Calculated properties

Calculations on Sc2BiSbO8 [Immm, #71] with DFT-HSE06 yield an E_f of -2.20 eV atom⁻¹.